First-principles data

r2SCAN+rVV10 gives a surface In atom (bonded to 3 P, and to In of the adsorbate; level with the adsorbate-free surface's top heavy atom) beside reacted InMe3 (split into C2H6In (on In and P) and CH3 (on P)) on pristine InP(110) (coverage 0.68 × 10¹⁴ cm⁻²) (remark: other products may be lower) a smallest bonded In–P distance of 2.60 Å, a length of the longest indium–phosphorus bond of 2.69 Å and a bond length from surface In to adsorbate In of 2.87 Å.